[r2SCAN+rVV10] Bi2IrSr6 [P-62m]: electrons per atom (filled shells, Ir 5d) = 8.8, band centre from the Fermi level (filled shells, Ir 5d) = -1.82 eV, electrons per atom (filled shells, Bi 6s) = 1.9, band centre from the Fermi level (filled shells, Bi 6s) = -10.95 eV, electrons per atom (filled shells, Bi 6p) = 4.9, band centre from the Fermi level (filled shells, Bi 6p) = -2.44 eV
[DFT-r2SCAN] Sr2Y2Sn2S [I4/mmm]: electrons per atom (filled shells, Y 4d) = 2.0, band centre from the Fermi level (filled shells, Y 4d) = -2.97 eV, electrons per atom (filled shells, Sn 5s) = 1.6, band centre from the Fermi level (filled shells, Sn 5s) = -6.93 eV, electrons per atom (filled shells, Sn 5p) = 3.8, band centre from the Fermi level (filled shells, Sn 5p) = -1.47 eV
[DFT-r2SCAN] AgMg5Y6 [Cmmm]: electrons per atom (filled shells, Y 4d) = 2.4, band centre from the Fermi level (filled shells, Y 4d) = -1.19 eV, electrons per atom (filled shells, Ag 4d) = 9.7, band centre from the Fermi level (filled shells, Ag 4d) = -4.92 eV
[DFT-r2SCAN] Ag4Au2Bi3 [C2/m]: electrons per atom (filled shells, Ag 4d) = 9.8, band centre from the Fermi level (filled shells, Ag 4d) = -4.81 eV, electrons per atom (filled shells, Au 5d) = 9.7, band centre from the Fermi level (filled shells, Au 5d) = -4.59 eV, electrons per atom (filled shells, Bi 6s) = 1.9, band centre from the Fermi level (filled shells, Bi 6s) = -11.04 eV